DFT results

According to RPBE on rescaled PBEsol geometries, N atom adsorption on the (0001) surface of Ru (No. 194) ((01-19) vicinal, no reconstruction, terraces averaging 10.5 Å in width separated by alternating A- and B-type steps, for the close-packed A-step with a square microfacet, coverage of one N per 8.1 Å of step) (remark: not checked against measurements; the binding is too near zero to tell its sign) has an energy gain on moving from the preferred terrace site to the preferred step site (positive if more stable at the step) of 0.05 eV, a shift in step-edge energy per unit length for terrace-to-step transfer of nitrogen of -6 meV/Å, a log10 of the step-to-terrace site occupancy ratio (most stable site of each, dilute Boltzmann estimate at 25 °C) of 0.8, a log10 of the step-to-terrace site occupancy ratio (most stable site of each, dilute Boltzmann estimate at 200 °C) of 0.5 and a log10 of the step-to-terrace site occupancy ratio (most stable site of each, dilute Boltzmann estimate at 400 °C) of 0.3.